Computed values

With HISS+SOC, we obtain for the rhombohedral ordered Ca2NBr0.5I0.5(11-20) surface (R-3m) (5.6 Å slab) an ionization energy of 3.7 eV. With r2SCAN, we obtain for the rhombohedral Ag2Cu4Al(11-20) surface (R3m) (4.1 Å slab) a density of states within about 0.2 eV of the Fermi level of 0.378 states/eV per atom. With PET-OMat-S (machine-learned potential), we obtain for a S(Te) center in tetragonal Nb3Te2 (I4/mmm) (1 in every 10 substituted) (remark: doubtful: it includes the strain energy of another functional's geometry) a substitution energy of -0.8 eV. Calculations on the tetragonal Sr2Sb(100) surface (I4/mmm) (7.4 Å slab) with LDA yield a work function of 2.8 eV. With HSE06, we obtain for the tetragonal CdSe(001) surface (P4_2/mnm) (10.8 Å slab) a surface energy of 0.3 J/m2. With HSE06, we obtain for a two-dimensional crystal of monoclinic PdSeO3 (C2/m) (2-layer-thick film) an electron affinity of 4.0 eV. With SevenNet-0 (machine-learned potential), we obtain for a neutral N interstitial in Sc8PTe3S3 (R-3m) (30-atom cell, from the pure elements) a formation energy of -2.1 eV. With MACE-MPA-0 (machine-learned potential), we obtain for orthorhombic Li6TaBiO8 (Fmm2) a shear modulus (Hill average) of 53.02 GPa, a Young's modulus (Hill average) of 132.8 GPa, a highest zone-centre vibration of the computed cell of 787.2 cm⁻¹, an energy of mixing from Li3BiO4 and Li3TaO4 in the I-43m structure of -14.68 meV/atom, a Poisson's ratio (Hill average) of 0.253 and a longitudinal speed of sound in a polycrystal of 5.321 km/s.